Computed values

r2SCAN, of the electrons alone run on NaTlBa2Te4 (I-42m) finished: birefringence = 0.026, refractive index = 2.895